DFT results

1. amorphous SiO2 with 4.1 OH per nm², etch step (*O)2SiF2 + HF(g) + NH3(g) → (*O)SiF3 + *OH + NH3(g) (HF breaking the Si-O back bond, with NH3 as the proton's relay), at a site where one Si atom starts bonded to F at 1.58, F at 1.58, O at 1.59, O at 1.61 Å, 1.45 nm² cell: r²SCAN+rVV10 (remark: one patch of a glass that a learned potential made; one site of one small amorphous model; the reference surface relaxed to a lower form; the saddle covers only a later part of the step; the surface is metastable, as it has a lower form) zero-point energy correction to the activation barrier, measured from the initial state of the path -0.10 eV, ZPE correction to the transition-state energy (vs. separated reactants) 0.16 eV